Formula	Space group	Method	Result
Pt6Zn5Ge	Immm	DFT-r2SCAN	imaginary part of the interband dielectric function at 0.5 eV 70; imaginary part of the interband dielectric function at 0.75 eV 31; imaginary part of the interband dielectric function at 1 eV 17; imaginary part of the interband dielectric function at 1.25 eV 12; imaginary part of the interband dielectric function at 1.5 eV 11; imaginary part of the interband dielectric function at 2 eV 9.8
Hf4RhAu	P4/mmm	DFT-r2SCAN	imaginary part of the interband dielectric function at 0.5 eV 46; imaginary part of the interband dielectric function at 0.75 eV 51; imaginary part of the interband dielectric function at 1 eV 34; imaginary part of the interband dielectric function at 1.25 eV 24; imaginary part of the interband dielectric function at 1.5 eV 26; imaginary part of the interband dielectric function at 2 eV 21
WRuIr2	Cmcm	DFT-r2SCAN	imaginary part of the interband dielectric function at 0.5 eV 34; imaginary part of the interband dielectric function at 0.75 eV 32; imaginary part of the interband dielectric function at 1 eV 32; imaginary part of the interband dielectric function at 1.25 eV 37; imaginary part of the interband dielectric function at 1.5 eV 38; imaginary part of the interband dielectric function at 2 eV 34
Ca2Pt2Sn	Immm	DFT-r2SCAN	imaginary part of the interband dielectric function at 3 eV 10; imaginary part of the interband dielectric function at 5 eV 6.9
GdRh2Si2	I4/mmm	DFT-r2SCAN	imaginary part of the interband dielectric function at 0.5 eV 85; imaginary part of the interband dielectric function at 0.75 eV 50; imaginary part of the interband dielectric function at 1 eV 39; imaginary part of the interband dielectric function at 1.25 eV 27; imaginary part of the interband dielectric function at 1.5 eV 21; imaginary part of the interband dielectric function at 2 eV 16
La3TiSb5	P63/mcm	r²SCAN+rVV10	imaginary part of the interband dielectric function at 0.5 eV 28; imaginary part of the interband dielectric function at 0.75 eV 25; imaginary part of the interband dielectric function at 1 eV 17; imaginary part of the interband dielectric function at 1.25 eV 17; imaginary part of the interband dielectric function at 1.5 eV 21; imaginary part of the interband dielectric function at 2 eV 18
Nb4Au	Fmmm	DFT-r2SCAN	imaginary part of the interband dielectric function at 0.5 eV 109; imaginary part of the interband dielectric function at 0.75 eV 70; imaginary part of the interband dielectric function at 1 eV 52; imaginary part of the interband dielectric function at 1.25 eV 41; imaginary part of the interband dielectric function at 1.5 eV 36; imaginary part of the interband dielectric function at 2 eV 21
Fr2VI6	R-3m	r²SCAN+U+rVV10	imaginary part of the interband dielectric function at 3 eV 1.8; imaginary part of the interband dielectric function at 5 eV 1.0
ZrSn2	P6222	DFT-r2SCAN	imaginary part of the interband dielectric function at 3 eV 17; imaginary part of the interband dielectric function at 5 eV 16
Hf2NiAl3	P63/mmc	DFT-r2SCAN	imaginary part of the interband dielectric function at 3 eV 15; imaginary part of the interband dielectric function at 5 eV 9.1
VNi6Pd	P4/mmm	DFT-r2SCAN	imaginary part of the interband dielectric function at 3 eV 13; imaginary part of the interband dielectric function at 5 eV 5.5
Ca8Pd2Al	C2/m	DFT-r2SCAN	imaginary part of the interband dielectric function at 0.5 eV 64; imaginary part of the interband dielectric function at 0.75 eV 45; imaginary part of the interband dielectric function at 1 eV 37; imaginary part of the interband dielectric function at 1.25 eV 24; imaginary part of the interband dielectric function at 1.5 eV 18; imaginary part of the interband dielectric function at 2 eV 8.4
Ag2Au6Si	P-62m	DFT-r2SCAN	imaginary part of the interband dielectric function at 3 eV 7.7; imaginary part of the interband dielectric function at 5 eV 5.2
La2YCoBi	P4/mmm	r²SCAN+rVV10	imaginary part of the interband dielectric function at 0.5 eV 21; imaginary part of the interband dielectric function at 0.75 eV 27; imaginary part of the interband dielectric function at 1 eV 25; imaginary part of the interband dielectric function at 1.25 eV 22; imaginary part of the interband dielectric function at 1.5 eV 17; imaginary part of the interband dielectric function at 2 eV 16
Ag3Sn	Pmm2	DFT-r2SCAN	imaginary part of the interband dielectric function at 3 eV 8.2; imaginary part of the interband dielectric function at 5 eV 4.1
Ta5Cu	Cmmm	DFT-r2SCAN	imaginary part of the interband dielectric function at 3 eV 16; imaginary part of the interband dielectric function at 5 eV 14
La2ZnGa	Fm-3m	DFT-r2SCAN	imaginary part of the interband dielectric function at 0.5 eV 54; imaginary part of the interband dielectric function at 0.75 eV 38; imaginary part of the interband dielectric function at 1 eV 39; imaginary part of the interband dielectric function at 1.25 eV 41; imaginary part of the interband dielectric function at 1.5 eV 34; imaginary part of the interband dielectric function at 2 eV 24
Sc8P3OS4	R-3m	DFT-r2SCAN	imaginary part of the interband dielectric function at 3 eV 5.7; imaginary part of the interband dielectric function at 5 eV 7.3
PdAu2Zn	I4/mmm	DFT-r2SCAN	imaginary part of the interband dielectric function at 0.5 eV 24; imaginary part of the interband dielectric function at 0.75 eV 13; imaginary part of the interband dielectric function at 1 eV 21; imaginary part of the interband dielectric function at 1.25 eV 18; imaginary part of the interband dielectric function at 1.5 eV 18; imaginary part of the interband dielectric function at 2 eV 15
Pt3Sn2Ge2	C2/m	DFT-r2SCAN	imaginary part of the interband dielectric function at 3 eV 16; imaginary part of the interband dielectric function at 5 eV 8.4
NdTl3	Pm-3m	DFT-r2SCAN	imaginary part of the interband dielectric function at 0.5 eV 98; imaginary part of the interband dielectric function at 0.75 eV 57; imaginary part of the interband dielectric function at 1 eV 40; imaginary part of the interband dielectric function at 1.25 eV 33; imaginary part of the interband dielectric function at 1.5 eV 27; imaginary part of the interband dielectric function at 2 eV 19
Sr3Ni4Cu4	I-43m	DFT-r2SCAN	imaginary part of the interband dielectric function at 0.5 eV 27; imaginary part of the interband dielectric function at 0.75 eV 60; imaginary part of the interband dielectric function at 1 eV 64; imaginary part of the interband dielectric function at 1.25 eV 45; imaginary part of the interband dielectric function at 1.5 eV 24; imaginary part of the interband dielectric function at 2 eV 16
YZnGa	P63/mmc	DFT-r2SCAN	imaginary part of the interband dielectric function at 0.5 eV 128; imaginary part of the interband dielectric function at 0.75 eV 32; imaginary part of the interband dielectric function at 1 eV 18; imaginary part of the interband dielectric function at 1.25 eV 21; imaginary part of the interband dielectric function at 1.5 eV 24; imaginary part of the interband dielectric function at 2 eV 12
ErAsSe	Pnma	DFT-r2SCAN	imaginary part of the interband dielectric function at 3 eV 5.9; imaginary part of the interband dielectric function at 5 eV 10